Computed values

DFT-r2SCAN run on gallium nitride (GaN) (space group P63mc, hexagonal), ordered alloy with In substituting for 1 of 4 Ga atoms, wurtzite phase, neutral Ga3InN4 cell with P3m1 symmetry, In ordered in complete (0001) layers, under uniaxial tensile stress along [0001] finished: distance between the In-N neighbours that the load stretches most (at 17.5% tensile strain) = 2.959 Å